compound & system & method & remark & result \\
\hline
In-Ga-O in the amorphous phase (In:Ga at. ratio 1:1) & In atom (neighbours O at 2.07, 2.15, 2.16 and 2.44 Å; nearest metal Ga at 3.32 Å; 2.15 Å from the defect) with the most spin in its sphere at an O vacancy (charge +1; the missing O was bonded to 2 In and 1 Ga; nearest metals In at 2.1 Å, In at 2.3 Å, Ga at 3.3 Å, In at 3.4 Å and In at 3.6 Å) & r2SCAN & a learned potential made the glass; it may ionize in a larger cell; this form is never the stable one in HSE06 & net s spin on the atom (in its PAW sphere) 0.147 electrons; net p spin on the atom (in its PAW sphere) 0.062 electrons; net d spin on the atom (in its PAW sphere) -0.002 electrons \\
amorphous oxide with a metal composition of In:Ga:Zn = 1:1:4 & Zn atom (neighbours O at 1.96, 1.97, 1.99 and 2.06 Å; nearest metal Zn at 3.03 Å; 4.07 Å from the defect) at an O vacancy (charge +1; the missing O was bonded to 1 In, 1 Ga and 1 Zn; nearest metals In at 1.9 Å, Zn at 2.2 Å, Ga at 2.8 Å, Zn at 3.1 Å and Zn at 3.3 Å) & r2SCAN & a learned potential made the glass; it may ionize in a larger cell; this form is never the stable one in HSE06 & net s spin on the atom (in its PAW sphere) 0.005 electrons; net p spin on the atom (in its PAW sphere) 0.002 electrons; net d spin on the atom (in its PAW sphere) -0.001 electrons \\
InGaZnO$_{4}$ in the amorphous phase & H atom (neighbours Zn at 1.69 Å (which has 4 O), Ga at 2.18 Å (4 O); nearest O at 2.23 and 2.27 Å) at interstitial H (charge 0; as H on metal; nearest metals Zn at 1.7 Å, Ga at 2.2 Å, Zn at 2.8 Å, Ga at 2.8 Å and Ga at 3.0 Å) & r2SCAN & a learned potential made the glass; this form is never the stable one in HSE06 & net s spin on the atom (in its PAW sphere) 0.211 electrons \\
amorphous Ga-Zn oxide (Ga:Zn = 5:1) & Ga atom (neighbours O at 1.81, 1.84, 1.85 and 1.86 Å; nearest metal Ga at 2.82 Å; 2.36 Å from the defect) at an O vacancy holding two H (charge +1; as two H on metals; the missing O was bonded to 2 Ga and 2 Zn; nearest metals Ga at 2.0 Å, Zn at 2.0 Å, Zn at 2.3 Å, Ga at 2.4 Å and Ga at 3.3 Å) & r2SCAN & a learned potential made the glass; this form is never the stable one in HSE06 & net s spin on the atom (in its PAW sphere) -0.001 electrons; net p spin on the atom (in its PAW sphere) -0.001 electrons; net d spin on the atom (in its PAW sphere) 0.002 electrons \\
amorphous oxide with a metal composition of In:Ga:Zn = 2:1:2 & Ga atom (neighbours O at 1.89, 1.90 and 1.91 Å; nearest metal Zn at 3.02 Å; 1.78 Å from the defect) with the most spin in its sphere at an O vacancy (charge +1; the missing O was bonded to 3 In and 1 Ga; nearest metals Ga at 1.8 Å, In at 2.4 Å, In at 2.4 Å, In at 2.5 Å and Ga at 3.6 Å) & LAK on r2SCAN geometries & a learned potential made the glass; this form is never the stable one in HSE06 & net s spin on the atom (in its PAW sphere) 0.124 electrons; net p spin on the atom (in its PAW sphere) 0.112 electrons; net d spin on the atom (in its PAW sphere) 0.001 electrons \\
amorphous In-Zn oxide (In:Zn = 1:2) & In atom (neighbours O at 2.06, 2.07, 2.08 and 2.09 Å; H at 1.96 Å; nearest metal Zn at 2.85 Å; 1.96 Å from the defect) at interstitial H (charge 0; as H on metal; nearest metals Zn at 1.7 Å, In at 2.0 Å, Zn at 2.3 Å, In at 2.8 Å and In at 2.9 Å) & HSE06 on r2SCAN geometries & a learned potential made the glass; the structure isn't a minimum in HSE06; this form is never the stable one in HSE06 & net s spin on the atom (in its PAW sphere) -0.010 electrons; net p spin on the atom (in its PAW sphere) 0.001 electrons; net d spin on the atom (in its PAW sphere) 0.022 electrons \\
Ga-Zn-O in the amorphous phase (Ga:Zn at. ratio 1:5) & H atom (neighbours Zn at 1.82 Å (which has 4 O), Zn at 1.84 Å (4 O); nearest O at 2.49 and 2.49 Å) with the most spin in its sphere at interstitial H (charge 0; as H on metal; nearest metals Zn at 1.8 Å, Zn at 1.8 Å, Zn at 2.7 Å, Zn at 2.9 Å and Zn at 2.9 Å) & HSE06 on r2SCAN geometries & a learned potential made the glass; this form is never the stable one in HSE06 & net s spin on the atom (in its PAW sphere) 0.219 electrons \\
amorphous oxide with a metal composition of In:Ga:Zn = 2:1:1 & In atom (neighbours O at 2.03, 2.11, 2.13 and 2.38 Å; nearest metal In at 3.14 Å; 1.42 Å from the defect) with the most spin in its sphere at an O vacancy (charge +1; the missing O was bonded to 3 In and 1 Zn; nearest metals In at 1.4 Å, In at 2.5 Å, In at 2.6 Å, Zn at 2.6 Å and Zn at 3.6 Å) & r2SCAN & a learned potential made the glass; it may ionize in a larger cell; this form is never the stable one in HSE06 & net s spin on the atom (in its PAW sphere) 0.119 electrons; net p spin on the atom (in its PAW sphere) 0.047 electrons; net d spin on the atom (in its PAW sphere) 0.001 electrons \\
amorphous oxide with a metal composition of In:Ga:Zn = 4:1:1 & O atom (neighbours Ga at 1.80 Å (which has 3 O), Zn at 1.95 Å (4 O), In at 2.19 Å (6 O); 1.92 Å from the defect) at an O vacancy holding one H (charge 0; as H on metal; the missing O was bonded to 2 In, 1 Ga and 1 Zn; nearest metals Zn at 2.0 Å, In at 2.3 Å, In at 2.3 Å, Ga at 2.3 Å and Ga at 3.3 Å) & HSE06 on r2SCAN geometries & a learned potential made the glass; it may ionize in a larger cell; this form is never the stable one in HSE06 & net s spin on the atom (in its PAW sphere) 0.006 electrons; net p spin on the atom (in its PAW sphere) 0.056 electrons \\
amorphous oxide with a metal composition of In:Ga:Zn = 1:2:1 & In atom (neighbours O at 2.09, 2.12, 2.16, 2.18, 2.19 and 2.21 Å; nearest metal Ga at 2.92 Å; 3.28 Å from the defect) at interstitial H (charge 0; as H on metal; nearest metals Zn at 1.8 Å, Ga at 2.2 Å, In at 3.2 Å, In at 3.3 Å and Ga at 3.3 Å) & r2SCAN & a learned potential made the glass; the structure isn't a minimum in HSE06; this form is never the stable one in HSE06 & net s spin on the atom (in its PAW sphere) -0.001 electrons; net p spin on the atom (in its PAW sphere) -0.001 electrons; net d spin on the atom (in its PAW sphere) 0.000 electrons \\
amorphous oxide with a metal composition of In:Ga:Zn = 1:3:6 & Zn atom (neighbours O at 1.99, 2.04 and 2.06 Å; H at 1.71 Å; nearest metal Ga at 3.13 Å; 1.71 Å from the defect) at an O vacancy holding one H (charge 0; as H on metal; the missing O was bonded to 4 Zn; nearest metals Zn at 2.0 Å, Zn at 2.0 Å, Zn at 2.0 Å, Zn at 2.2 Å and Zn at 3.2 Å) & HSE06 on r2SCAN geometries & a learned potential made the glass; it may ionize in a larger cell; this form is never the stable one in HSE06 & net s spin on the atom (in its PAW sphere) -0.004 electrons; net p spin on the atom (in its PAW sphere) 0.002 electrons; net d spin on the atom (in its PAW sphere) 0.007 electrons \\
amorphous Ga-Zn oxide (Ga:Zn = 2:1) & Ga atom (neighbours O at 1.84, 1.85, 1.88 and 1.94 Å; nearest metal Ga at 2.75 Å; 2.06 Å from the defect) at an O vacancy (charge +1; the missing O was bonded to 3 Ga; nearest metals Ga at 1.9 Å, Ga at 2.1 Å, Ga at 2.4 Å, Ga at 2.8 Å and Zn at 3.1 Å) & LAK on r2SCAN geometries & a learned potential made the glass; this form is never the stable one in HSE06 & net s spin on the atom (in its PAW sphere) 0.006 electrons; net p spin on the atom (in its PAW sphere) 0.012 electrons; net d spin on the atom (in its PAW sphere) 0.011 electrons \\